First-principles data

Neutral antisite I on the Ru sublattice in ruthenium(III) iodide (RuI3) (No. 193) (24-atom host supercell) was studied in r2SCAN+rVV10, where its density of states within about 0.4 eV of the Fermi level equals 0.674 states/eV per atom.
An Ag dopant on a Cu site (site 2 of 2) in Cu3Zn (No. 139) (sublattice concentration 1/24) was studied in r2SCAN+rVV10, where its density of states within about 0.4 eV of the Fermi level equals 0.262 states/eV per atom.
Within rVV10, a two-dimensional structure of La2GeI2 (No. 166) (3-layer slab) is found to have a cleavage energy of 0.3 J/m2.
Neutral antisite Zn on the Pd sublattice (next to 8 Pd and 4 Zn) in Pd8Zn2As (No. 71) (supercell size: 33 atoms, reference: pure elements) was studied in r2SCAN+SOC (remark: doubtful: it includes the strain energy of another functional's geometry), where its defect formation energy equals -0.7 eV.
MnFe2CuTe4 (No. 111) was studied in MACE-MPA-0 (machine-learned potential) (remark: not the ground state; doubtful: it relaxed to a cell whose proportions differ from the given one's by over 8%), where its energy of formation equals 0.0 eV/atom.
The (10-10) surface plane of ZrNiAuAl (No. 164) (11.0 Å slab) was studied in N12, where its density of states within about 0.2 eV of the Fermi level equals 0.668 states/eV per atom.
ordered Ba0.5Sr0.5LaNiO4 (No. 38) was studied in r2SCAN-L (remark: doubtful: it includes the strain energy of another functional's geometry), where its energy of formation equals -2.6 eV/atom.
Bi substituting for Se (site 2 of 2) in CdZnSeTe (I212121) (1 in 8) was studied in SCAN0 (remark: doubtful), where its net spin moment of the cell equals 0.000 μB and its largest spin moment on one atom equals 0.000 μB.
The neutral O self-interstitial in ordered Sn0.75Ge0.25O2 (No. 8) (36-atom host supercell) was studied in DFT (LDA), where its computed widest gap near the Fermi level equals 1.642 eV and its computed gap between filled and empty levels equals 1.642 eV.
The (010) surface plane of zinc metatitanate (ZnTiO3) (No. 36) (20.5 Å slab) was studied in mTASK, where its electron affinity equals 2.6 eV.
A neutral La vacancy in La2Pd4InSi3 (P-4m2) (30-atom cell) was studied in DFT-PBEsol, where its density of states within about 0.4 eV of the Fermi level equals 0.562 states/eV per atom.
Within DFT-PBEsol, a Fe dopant on a Cr site in CrAu6In (No. 123) (sublattice concentration 1/4) (remark: not the ground state) is found to have a substitution energy of 0.3 eV.
Within DFT (LDA), Ru4Ir (P-6m2) is found to have a density of states within about 0.4 eV of the Fermi level of 0.838 states/eV per atom.
A Fe dopant on a Zn site in ilmenite-type zinc metasilicate (No. 148) (sublattice concentration 1/8) was studied in DFT-r2SCAN, where its computed widest gap near the Fermi level equals 2.329 eV and its computed gap between filled and empty levels equals 0.000 eV.
VWCr2 (P4/mmm) was studied in optB86b-vdW, where its density of states within about 0.4 eV of the Fermi level equals 0.632 states/eV per atom.
Within DFT-HSE06, the (11-20) surface plane of zirconium(IV) nitride (Zr3N4) (No. 166) (5.1 Å slab) is found to have a computed band gap of 1.5 eV. Experimentally, bulk Zr3N4 (cubic (c-Zr3N4), I-43d) has a band gap of 1.6 eV.
Pd6Zn2B (Fm-3m) was studied in DFT-PBEsol, where its volume equals 14 Å³/atom.
The (001) surface plane of NiAu6Cu5 (No. 71) (6.0 Å slab) was studied in HSE03, where its density of states within about 0.2 eV of the Fermi level equals 0.365 states/eV per atom.
Li6CoO4 (P42/nmc) was studied in r2SCAN+rVV10, where its largest spin moment on one atom equals 2.473 μB.
Within HSE06+D3, ZrF4 (Ccce) is found to have a computed smallest direct gap of 7.900 eV.
A neutral Cu-site vacancy in Hf4CuGa (No. 124) (supercell size: 24 atoms, reference: pure elements) was studied in PET-MAD-S 1.6 (machine-learned potential), where its defect formation energy equals 1.4 eV.
Within DFT-PBEsol, Pb4CdS5 (No. 87) is found to have a volume of 25 Å³/atom.
In substituting for Cd in Cd2HgZnSe4 (Amm2) (1 in 8) was studied in SevenNet-0+D3(BJ) (machine-learned potential), where its substitution energy equals -0.1 eV.
Within TASK, ordered Mg0.25Cd0.75S0.5Se0.5 (No. 38) is found to have a computed widest gap near the Fermi level of 2.704 eV and a computed gap between filled and empty levels of 2.704 eV.